compound	space group	method	remark	result	observed
LuPt	Pnma	the RPA on formation and cohesion (on r2SCAN's orbitals)	-	formation energy E$_f$ at the RPA level -1.28 eV per atom; RPA cohesive energy 6.10 eV per atom	formation enthalpy = -236.8 kJ/mol, or -1.227 eV/atom (298 K, high temperature calorimetry)
chalcopyrite CuGaTe2	I-42d	the RPA on formation and cohesion (on r2SCAN's orbitals)	-	formation energy E$_f$ at the RPA level -0.39 eV per atom; RPA cohesive energy 2.99 eV per atom	formation enthalpy = -168.2 kJ/mol, cohesive energy = 3.239 eV per atom (heat of atomization)
LaPtGe	I41md	the RPA on formation and cohesion (on r2SCAN's orbitals)	-	formation energy E$_f$ at the RPA level -1.077 eV per atom	-
cubic cesium tin(IV) iodide (Cs$_2$SnI$_6$)	Fm$\bar{3}$m, cubic	the RPA on formation and cohesion (on r2SCAN's orbitals)	from white Sn	formation energy E$_f$ at the RPA level -1.09 eV per atom	-
HfSi2O6	C2/c	the RPA on formation and cohesion (on r2SCAN's orbitals)	-	formation energy E$_f$ at the RPA level -3.26 eV per atom; RPA cohesive energy 6.60 eV per atom	-
cubic Zr$_3$Zn	Pm$\bar{3}$m, cubic	the RPA on formation and cohesion (on r2SCAN's orbitals)	from hcp Zr	formation energy E$_f$ at the RPA level -0.10 eV per atom	-
monoclinic RbBSe$_3$	P2$_1$/c, monoclinic	the RPA on formation and cohesion (on r2SCAN's orbitals)	-	formation energy E$_f$ at the RPA level -0.70 eV per atom	-
SrZr(BO3)2	R-3	the RPA on formation and cohesion (on r2SCAN's orbitals)	from hcp Zr	formation energy E$_f$ at the RPA level -3.17 eV per atom	-
orthorhombic Sc$_3$Se$_4$	Cmmm, orthorhombic	the RPA on formation and cohesion (on r2SCAN's orbitals)	-	formation energy E$_f$ at the RPA level -1.90 eV per atom; RPA cohesive energy 4.94 eV per atom	-
tetragonal magnesium germanium arsenide (MgGeAs$_2$)	I$\bar{4}$2d, tetragonal	the RPA on formation and cohesion (on r2SCAN's orbitals)	from grey As	formation energy E$_f$ at the RPA level -0.35 eV per atom	-